## ScNbSe3 in R-3
DFT-PBE results
cell volume per atom: 22.5 Å3/atom

## Ti4In2CN in P-3m1
PET-OMat-S (machine-learned potential) results
formation enthalpy: -0.91 eV atom⁻¹

## W3Mo5N8 in Cm
PET-OMAD-S (machine-learned potential) results
remark: without LO-TO splitting
ω_max(Γ): 645 cm⁻¹

## Cd6S5Se in P-4m2
PET-OMAD-S+D3(BJ) (machine-learned potential) results
remark: without LO-TO splitting
ω_max(Γ): 296 cm⁻¹

## chalcopyrite CuGaTe2, uniaxial ε_[001] = +1.5%, ε_⊥ = 0
DFT-PBE results
mean nearest-neighbor separation: 2.628 Å
shortest Cu–neighbor distance in the first coordination shell: 2.605 Å
longest center-to-vertex distance in the Cu coordination polyhedron: 2.605 Å

## PtCoOSe in R3m
DFT-PBE results
a: 3.139 Å
c lattice constant: 20.00 Å
density: 10.19 g cm⁻³
mean nearest-neighbor separation: 2.075 Å
shortest Co–neighbor distance in the first coordination shell: 2.059 Å
longest center-to-vertex distance in the Co coordination polyhedron: 2.245 Å

## Au3NbS2Te2 in Cmm2
PET-OMat-S (machine-learned potential) results
remark: doubtful: it relaxed to a cell whose proportions differ from the given one's by over 8%
formation enthalpy: -0.14 eV atom⁻¹

## Ru3Ir2Co in P-3m1, ε_[0001] = +0.75%, uniaxial
DFT-r2SCAN results
DOS within ~0.2 eV of E_F: 0.979 states/eV per atom
near-E_F spin polarization: -5.91 %
largest local magnetic moment (spin contribution): 1.913 μ_B

## PbSn4Se5 in I4/mmm
DFT-PBEsol results
a: 4.226 Å
c lattice constant: 29.90 Å
density: 6.697 g cm⁻³
mean nearest-neighbor separation: 2.964 Å
shortest Se–neighbor distance in the first coordination shell: 2.949 Å
longest center-to-vertex distance in the Se coordination polyhedron: 3.048 Å

## HfZr2SiO8 in R-3m
DFT-PBEsol results
remark: doubtful
hole effective mass (harmonic mean over directions): 1.383 m_0

## Ti2AlO4 in Fd-3m
DFT-PBE results
DOS within ~0.4 eV of E_F: 0.495 states/eV per atom

## WMoN2 in Pmm2
DFT-r2SCAN results
DOS within ~0.2 eV of E_F: 0.510 states/eV per atom
mean Fermi velocity ⟨v_F⟩: 5.451 10⁵ m/s

## Ag3In3BiSb in Pmm2
PET-OMAD-S (machine-learned potential) results
lowest ω_opt(Γ) (< 0 if imaginary): 17.47 cm⁻¹

## LuYAl2O6 in P4/mmm
MACE-MPA-0 (machine-learned potential) results
lowest ω_opt(Γ) (< 0 if imaginary): -94.53 cm⁻¹

## Ca3AsBiO7 in I4mm
BLYP results
computed electronic band gap: 0.00 eV

## In3AlGa2N6 in P31m, ε_[0001] = -1.5%, uniaxial
DFT-PBEsol results
cell volume per atom: 13.1 Å3/atom